DFT results

Task: estimate the RPBE on r²SCAN geometries result for Cr on Al's site in PtAl2 (space group Fm-3m) (remark: not checked against measurements).
Answer: Cr impurity formation energy, referenced to bulk Cr and bulk Al 1.63 eV

Task: estimate the HSE06-D3(BJ)//r²SCAN+rVV10 result for the etch step (*Br)(*O)2ZnBr → the surface without it + ZnBr2(g) (ZnBr2 leaving; once the site has reacted with 2 HBr) on unterminated a-InGaZnO4 slab (at the Zn that starts bonded to O at 1.92, O at 2.03, Br at 2.33 and Br at 2.63 Å, whose 1.92 Å bond breaks, whose 2.03 Å bond breaks, 1.16 nm² cell) (remark: one patch of a glass that a learned potential made).
Answer: calculated pre-reaction bandgap of the thin slab with surface states 2.82 eV, E_HOMO (slab, before reaction, vs. vacuum) -7.74 eV and lowest unoccupied level of the slab relative to the vacuum level before reaction -4.92 eV